{"compound": "cubic yttrium oxide", "system": "point defect Sn(Y), Y site type: 6 × O at mean 2.28 Å, spin polarization 1 μB at q = 0 and 0 μB at q = -1", "method": "hybrid DFT (HSE06)", "remark": "one charge is never the lowest (negative U); such barriers missed their lab check, and real ones can be far lower", "classical capture barrier from the configuration-coordinate curves (electron capture at charge 0) [eV]": 0.15, "Marcus capture barrier (electron capture at charge 0) [eV]": 0.10}
{"compound": "silicon (Si)", "space_group": "Fd-3m", "system": "Cu_Si at the extrinsic Frank partial, Burgers vector 1/3⟨111⟩, line along ⟨110⟩, fault plane (111), core structure: 5/7 ring, with every atom fourfold, one defect per 15.4 Å of line", "method": "HSE06 on r2SCAN geometries", "remark": "the same calculation in r2SCAN missed its lab check", "binding energy to the dislocation (positive if they attract, charge -1) [eV]": 2.38}
{"compound": "t-HfO₂ (101) slab in vacuum (P42/nmc, 5 cation layers)", "system": "planes indexed in a 3.6 Å × 3.6 Å × 5.2 Å cell, peroxide-type O adatom coverage of 4 per 45 Å² cell on each face", "method": "r2SCAN on r2SCAN+rVV10 geometries", "remark": "not checked against measurements; the bare film is only metastable; it may have no barrier to the lower form; only metastable", "energy change from the bare film (per O added as a peroxide, taking up O2, negative if favorable) [eV]": 0.618}
{"compound": "bare (111) slab of bixbyite-phase In₂O₃", "system": "surface In atom (bonded to 5 O, and to F of the adsorbate; 0.8 Å below the adsorbate-free surface's top heavy atom; one of 2 alike) beside reacted HF (split into F (on In) and H (on O)), adsorbed at an areal density of 0.56/nm²", "method": "PBEsol ΔSCF on r2SCAN+rVV10 geometries", "remark": "its lab check passed, but had no case like this; other products may be lower", "core-level In 3d5/2 binding-energy shift (relative to the substrate's own line) [eV]": 0.21}
{"compound": "O interstitial near the amorphous SiO₂/amorphous InGaZnO₄ interface", "system": "1.8 Å into the amorphous InGaZnO4 from interface 1, bonded to 1 In + 1 Si + 1 Zn at charge +2, bonded to 1 In + 1 Si + 1 Zn at charge -2", "method": "DFT (r2SCAN)", "remark": "one site in one model; the defect moves or rebonds away from this site; not converged with the cell's size; the same calculation in HSE06 missed its lab check", "transition level above valence band of amorphous InGaZnO4 (+1/0) [eV]": 0.56}
{"compound": "stack of α-In2Se3 (fourfold side up), α-In2Se3 (fourfold side down) and α-In2Se3 (fourfold side down) (bottom to top) in AcBbA CaAbC BcCaB stacking", "system": "stacking sequence read from the bottom up, capital letters denote anions", "method": "rev-vdW-DF2", "remark": "not checked against measurements; rough, as the gap is nearly or fully closed", "electrostatic potential step (vacuum above minus below) [mV]": -572.1, "out-of-plane 2D polarization (positive upward) [pC/m]": -5.065}
{"compound": "RuCp2 adsorbed on bare β-Si3N4(0001)", "system": "molecular adsorption, coverage 0.67 nm⁻²", "method": "rev-vdW-DF2//r2SCAN+rVV10", "remark": "not checked against measurements; partly dissociated, with a bond stretched by over 18%; the surface is metastable, as it has a lower form", "adsorption energy (negative if bound) [eV]": -3.16}
{"compound": "OsAl", "space_group": "Pm-3m", "system": "He trapped at a vacancy of Al, He next to 7 Al and 7 Os, one Os atom moved from its own site to a site of Al, including the vacancy's formation, He taken from He gas, removed Al referred to the pure element", "method": "RPBE on rescaled r2SCAN geometries", "remark": "not checked against measurements", "solution energy (without zero-point energy) [eV]": 4.64, "solution energy (with zero-point energy from r2SCAN) [eV]": 4.73}
{"compound": "zinc-blende indium phosphide", "space_group": "F-43m", "system": "Be(In)–Mg(In) center, charge 0, Cs symmetry, local vibrational mode: the 10th highest of 11 found about its light atoms, in a phonon gap", "method": "DFT (r2SCAN)", "remark": "its lab check passed, but had no case like this; the defect has a further local mode, which wasn't calculated; further local modes may be missing", "isotope shift of the harmonic wavenumber (²⁶Mg in place of ²⁴Mg at the defect's Mg) [cm-1]": -2.2}
{"compound": "amorphous GaZnO_x (Ga/Zn = 2/1)", "system": "O atom (bonded to 1 Ga and 2 Zn; 3.78 Å from the defect) at interstitial H (charge +1; as a hydroxyl; nearest metals Zn at 2.4 Å, Ga at 2.5 Å, Ga at 2.8 Å, Ga at 2.8 Å and Ga at 2.9 Å)", "method": "LAK on r2SCAN geometries", "remark": "such values missed their lab check; a learned potential made the glass; includes a lasting rearrangement of the glass; the sign means little, as η is near 1", "quadrupole coupling C_Q of ¹⁷O [MHz]": 3.51}
{"compound": "Si(CH₃)₂(OH)-OSiH₃ + H2O reaction (aqueous, NH₃-assisted, Si-O cleavage, low-k OSG cluster model)", "system": "associative pathway, 3 additional explicit waters, etchant concentration 1 mol/L", "method": "r2SCAN-D4/SMD//B3LYP-D4", "remark": "this method missed its lab check", "Gibbs energy barrier at 25 °C (largest rise from the reactants or any minimum reached first) [kJ/mol]": 75.8, "log10 of the Eyring rate per bond in s⁻¹ (25 °C, 1 mol/L of etchant)": -0.5}
{"compound": "palladium silicide (Pd₂Si)", "space_group": "P-62m", "system": "point defect Hf(Pd), lowest-energy inequivalent site, rich limits bounded by the elemental phases or spontaneous vacancy formation, competing compounds not considered", "method": "RPBE on r2SCAN geometries", "remark": "not checked against measurements; the whole cell distorts, so it may depend on the cell's size", "solution energy (Pd-rich, Hf from bulk Hf) [eV]": -0.17, "solution energy (Si-rich, Hf from bulk Hf) [eV]": -1.16}
{"compound": "ZrSiO4", "space_group": "I41/amd", "system": "P on Si's site next to interstitial H, charge 0, Cs symmetry, local vibrational mode: the 4th highest of 5, in a phonon gap", "method": "DFT (r2SCAN)", "share of the mode's kinetic energy (on the defect's P)": 0.35, "share of the mode's kinetic energy (on an O 1.61 Å from the defect's P, the higher in share of 2 such)": 0.18, "share of the mode's kinetic energy (on an O 1.61 Å from the defect's P, the lower in share of 2 such)": 0.17, "share of the mode's kinetic energy (on the defect's H)": 0.04, "angle of the motion from the c axis (for the defect's P) [degrees]": 90}
{"compound": "O-deficient site (V_O) with 2 H added, close to the a-HfO₂/a-Al₂O₃ interface", "system": "0.1 Å from interface 1 on the amorphous Al₂O₃ side", "method": "hybrid DFT (HSE06)", "remark": "one site in one model; a lower structure may be missing; the passivant doesn't stay bonded at the defect; includes a wider rearrangement of the stack; not checked against measurements", "binding energy (positive if bound) relative to 2 free H atoms (Fermi level at the VBM of amorphous HfO2) [eV]": 10.70, "binding energy (positive if bound) relative to 2 free H atoms (Fermi level at mid-gap of amorphous HfO2) [eV]": 5.15}
{"compound": "clean (-111) face of ZrO₂ in the monoclinic phase", "system": "C atom (in CH3Cl2Si; bonded to 3 H and Si) of reacted SiMeCl3 (split into CH3Cl2Si (on O and Zr) and Cl (on Zr)), adsorbed at an areal density of 0.75/nm²", "method": "r2SCAN ΔSCF on r2SCAN+rVV10 geometries", "remark": "not checked against measurements; other products may be lower", "core-level C 1s binding-energy shift (relative to C bonded to 3 H and Si in gaseous SiMeCl3) [eV]": -0.94, "initial-state part of the C 1s shift (relative to C bonded to 3 H and Si in gaseous SiMeCl3) [eV]": 0.09, "final-state (screening) part of the C 1s shift (relative to C bonded to 3 H and Si in gaseous SiMeCl3) [eV]": -1.03}
{"compound": "pristine Ru(0001)", "system": "band of the bend of NH bonded to three Ru (mixed with the in-plane vibration of H bonded to three Ru; 2 modes per cell) at the reacting site after the step NH2* → NH* + H* (earlier: NH2 is adsorbed alone), 1.0 nm² supercell", "method": "DFT (PBEsol)", "remark": "such values missed their lab check in r2SCAN+rVV10; the product may have lower forms", "harmonic wavenumber (intensity-weighted mean) [cm-1]": 712}
{"compound": "antipolar o-ZrO₂ (Pbca) containing 3.12% Y and 3.12% Gd on a cation basis plus compensating V_O on 1.56% of the O sublattice", "system": "zero pressure, one Zr₃₀YGdO₆₃ SQS", "method": "r2SCAN+rVV10", "volume per cation site [Å³]": 34.04}
{"compound": "F-covered monoclinic HfO₂(-111), 18.3 F atoms/nm²", "system": "reaction Hf* + F* + Hacac(g) → Hf(acac)* + HF(g) at a top Hf atom (originally bonded to 6 F; already out on the surface, 6.3 Å from its lattice site), rebuilt surface geometry, in-plane cell area 1.31 nm²", "method": "RPBE//r2SCAN+rVV10", "remark": "not checked against measurements; the surface has many rebuilt forms, and lower ones may exist; the surface is metastable, as it has a lower form", "reaction energy of the ligand's uptake [eV]": 0.45}
{"compound": "rearranged form of amorphous Al2O3 with F", "system": "one impact of a neutral 15 eV Ar atom, incident along the normal, aimed at a point 0.1 Å from the highest atom, which is F, on a line that passes 0.07 Å from F 1.3 Å above the top and 0.98 Å from Al at the top, slab at 0 K", "method": "r2SCAN+rVV10 on r2SCAN geometries", "remark": "not checked against measurements; one trajectory, not a mean; a learned potential made the glass", "lasting energy change (of the relaxed slab and whatever left it, at rest, over the untouched slab and the free projectile) [eV]": 1.34}
{"compound": "amorphous As₂Se₃ with one added Mo atom", "system": "+1 charge state, Fermi level at the middle of the gap, averaged over supercells using the most stable site in each", "method": "DFT (r2SCAN)", "remark": "not checked against measurements; a learned potential made the glass; the guest binds to a flaw of the glass in some cells", "solution energy (against bulk Mo) [eV]": -0.16, "solution energy (against a free Mo atom) [eV]": -5.77}
{"compound": "diffusion of the Al self-interstitial along the (112)[1-10] symmetric tilt grain boundary in θ-CuAl2", "method": "DFT (r2SCAN)", "remark": "not checked against measurements; the defect's lowest form includes an antisite, and might come apart", "segregation energy from the same defect in bulk CuAl2 (negative if bound) [eV]": -1.08}
{"compound": "monoclinic (P21/c) ZrO2 with Y on 6.25% of the cation sites and Mo on 3.12% of the cation sites", "system": "stress-free, one quasi-random Zr29Y2MoO64 cell", "method": "hybrid DFT (HSE06)", "mean static permittivity (at fixed strain)": 20.2, "lowest principal static permittivity (at fixed strain)": 16.5, "middle principal static permittivity (at fixed strain)": 20.9, "highest principal static permittivity (at fixed strain)": 23.1}
{"compound": "elementary step SiBr₂I₂* → SiBr₂I* + I* on the Si-terminated (210) surface of TiSi (cell with b < c < a)", "method": "harmonic transition-state theory on optB88-vdW//rev-vdW-DF2", "remark": "the same calculation in rev-vdW-DF2 missed its lab check on barriers; an adsorbate has partly split; it probably has a faster way to split; no saddle, as the path falls straight to the products; further bonds break past the saddle", "log10 of the forward rate constant in s⁻¹ (200 °C)": 12.3, "log10 of the forward rate constant in s⁻¹ (300 °C)": 12.3, "log10 of the forward rate constant in s⁻¹ (400 °C)": 12.3}
{"compound": "pristine Pt(111) surface", "system": "reaction Ta(NMe2)5 → Ta(NMe2)4* + NMe2* (dissociative adsorption), surface cell area 1.07 nm²", "method": "r2SCAN+rVV10", "remark": "its electronic state is in doubt", "zero-point correction to the reaction energy (from the separated reactants to the product) [eV]": -0.05}
{"compound": "HfB2", "space_group": "P6/mmm", "system": "K on Hf's site, rich limits set by the pure elements or spontaneous vacancies, ignoring other compounds", "method": "PBEsol on r2SCAN geometries", "remark": "not checked against measurements; may not be converged with the cell's size", "solution energy (Hf-rich, K from bulk K) [eV]": 7.29, "solution energy (B-rich, K from bulk K) [eV]": 4.06}
{"compound": "gaseous SiH3(vinyl)", "system": "name: vinylsilane", "method": "binary-encounter-Bethe (BEB) theory on Hartree-Fock orbitals with an ωB97M-V threshold", "remark": "this method missed its lab check", "peak total electron-impact ionization cross section [Å²]": 8.97}
{"compound": "antipolar orthorhombic (Pbca) ZrO2 with Sc on 3.12% of the cation sites and H on 1.56% of the anion sites", "system": "stress-free, one quasi-random Zr31ScO63H cell", "method": "r2SCAN+rVV10", "effective coordination number of Sc": 7.0, "mean bond length of Sc [Å]": 2.156, "effective coordination number of Zr": 6.8, "mean bond length of Zr [Å]": 2.148, "effective coordination number of O": 3.5, "mean bond length of O [Å]": 2.146}
{"compound": "amorphous In-Ga-Zn oxide (In:Ga:Zn = 1:2:1)", "system": "O atom (bonded to 3 In and 1 Ga; 3.51 Å from the defect) at an O vacancy with one H 3.5 Å away (charge -1; as H on metal; the missing O was bonded to 1 In and 2 Ga; the metals nearest to the vacant site are In at 1.5 Å, Ga at 1.7 Å, In at 2.6 Å, Ga at 2.9 Å and Ga at 3.2 Å)", "method": "DFT (r2SCAN)", "remark": "such values missed their lab check; a learned potential made the glass; metals trap two of the electrons, and in HSE06 such forms are almost never as stable as charge +1", "quadrupole coupling C_Q of ¹⁷O [MHz]": -2.87, "field-gradient asymmetry η": 0.76}
{"compound": "Cl-terminated Ge(001)-(2×1)", "system": "neutral Al atom on Ge's site, surface cell area 1.28 nm²", "method": "RPBE//r2SCAN+rVV10", "remark": "r2SCAN+rVV10 missed its lab check", "segregation energy from the ninth atomic layer to the top atomic layer (negative if favourable) [eV]": -0.78, "segregation energy from the ninth atomic layer to the second atomic layer (negative if favourable) [eV]": 0.11, "segregation energy from the ninth atomic layer to the third atomic layer (between the dimer rows) (negative if favourable) [eV]": -0.16, "segregation energy from the ninth atomic layer to the third atomic layer (under a dimer row) (negative if favourable) [eV]": 0.20, "segregation energy from the ninth atomic layer to the fourth atomic layer (between the dimer rows) (negative if favourable) [eV]": -0.08, "segregation energy from the ninth atomic layer to the fourth atomic layer (under a dimer row) (negative if favourable) [eV]": 0.10}
{"compound": "reaction TaH3(cyclo[CCHCHCHCH])(Cp)* → TaH3(Cp)* + cyclo[CCHCHCHCH]* on N-terminated ε-TaN(10-11)", "method": "harmonic transition-state theory on r2SCAN+rVV10//rev-vdW-DF2", "remark": "the same calculation in rev-vdW-DF2 missed its lab check on barriers; an adsorbate's ring lies on the surface, and has nearly left its metal; the saddle has no imaginary mode on a rigid slab; the barrier may be too low, as DFT didn't follow the whole path", "log10 of the forward rate constant in s⁻¹ (200 °C)": -1.6, "log10 of the forward rate constant in s⁻¹ (300 °C)": 1.2, "log10 of the forward rate constant in s⁻¹ (400 °C)": 3.1}
{"compound": "reaction 2 MoCl5(g) + 10/3 (CH3)3CNH2(g) → Mo2N(s) + 10/3 CH3C(CH2)CH3(g) + 7/6 N2(g) + 10 HCl(g)", "method": "rev-vdW-DF2", "remark": "this method missed its lab check, putting depositions too far uphill", "electronic reaction energy [eV]": 5.32, "reaction free energy with each gas at 1 bar (200 °C) [eV]": -2.09, "reaction free energy with each gas at 1 bar (300 °C) [eV]": -3.36, "reaction free energy with each gas at 1 bar (400 °C) [eV]": -4.63}
{"compound": "bare Ir(111)", "system": "band of the bend of CH bonded to two C and Ir (the 5th highest in wavenumber of 5 such; 3 modes per cell) at the reacting site after the step RuCp2 → Ru(C5H5)* + C5H5*, 1.0 nm² cell", "method": "r2SCAN+rVV10", "remark": "such values missed their lab check in r2SCAN+rVV10; the product may have lower forms", "harmonic wavenumber (intensity-weighted mean) [cm-1]": 832, "harmonic wavenumber with D in place of H [cm-1]": 598}